Zn2BeO3 (Imm2) by r2SCAN -> effective hole mass m_h* along the direction of smallest mass 0.57 m0, hole effective mass in the heaviest direction 16.51 m0, splitting between the spin-up and spin-down valence band maxima 0.00 eV, splitting between the top two valence bands at the VBM 0.20 eV
cubic Au1 Sb1 Sr2 (Fm-3m) by r2SCAN -> effective hole mass m_h* along the direction of smallest mass 0.20 m0, hole effective mass in the heaviest direction 0.20 m0, DOS effective mass m_d* for holes 1.00 m0, splitting between the top two valence bands at the VBM 1.08 eV, minimum splitting between the top two valence bands near the VBM 0.99 eV, splitting between the spin-up and spin-down valence band maxima 0.00 eV
Cd2ZnS3 (Imm2) by r2SCAN+rVV10 -> effective hole mass m_h* along the direction of smallest mass 0.46 m0, hole effective mass in the heaviest direction 1.65 m0, splitting between the spin-up and spin-down valence band maxima 0.00 eV, splitting between the top two valence bands at the VBM 0.04 eV
LiGeSbSe3 (P3m1) by r2SCAN+rVV10 -> effective hole mass m_h* along the direction of smallest mass 0.59 m0, hole effective mass in the heaviest direction 0.60 m0, splitting between the spin-up and spin-down valence band maxima 0.00 eV, splitting between the top two valence bands at the VBM 1.59 eV
Sr2NiMoO6 (I4/m) by r2SCAN+U+rVV10 -> effective hole mass m_h* along the direction of smallest mass 1.87 m0, splitting between the spin-up and spin-down valence band maxima 0.00 eV, splitting between the top two valence bands at the VBM 0.35 eV
monoclinic S4 Te1 Tl2 (P21/c) by r2SCAN+rVV10 -> effective hole mass m_h* along the direction of smallest mass 0.74 m0, hole effective mass in the heaviest direction 3.90 m0, splitting between the spin-up and spin-down valence band maxima 0.00 eV, splitting between the top two valence bands at the VBM 0.08 eV
monoclinic S4 Si1 Sr2 (P21/m) by r2SCAN+rVV10 -> effective hole mass m_h* along the direction of smallest mass 0.46 m0, hole effective mass in the heaviest direction 17.23 m0, splitting between the spin-up and spin-down valence band maxima 0.00 eV, splitting between the top two valence bands at the VBM 0.18 eV
monoclinic Li1 N3 (C2/m) by r2SCAN+rVV10 -> effective hole mass m_h* along the direction of smallest mass 1.07 m0, hole effective mass in the heaviest direction 14.52 m0, splitting between the spin-up and spin-down valence band maxima 0.00 eV, splitting between the top two valence bands at the VBM 0.24 eV
monoclinic Bi1 S6 Y3 (P21/m) by r2SCAN+rVV10 -> effective hole mass m_h* along the direction of smallest mass 1.53 m0, hole effective mass in the heaviest direction 8.28 m0, splitting between the spin-up and spin-down valence band maxima 0.00 eV, splitting between the top two valence bands at the VBM 0.37 eV